hydroxylated h-La2O3(0001) with 10.0 OH nm⁻², surface O atom (bonded to 2 H and 2 La; donating an H bond to O; 0.2 Å above the adsorbate-free surface's top heavy atom) beside reacted B2H6 (rearranged), adsorption density 0.83 nm⁻² by r2SCAN+rVV10 (remark: one of several forms of this termination; the surface is metastable, as it has a lower form; other products may be lower) → shortest bond length O-H 0.97 Å, longest bond length O-H 1.04 Å, shortest bond length O-La 2.63 Å, longest bond length O-La 2.89 Å, hydrogen-bond length from H to its acceptor (donated to O) 1.47 Å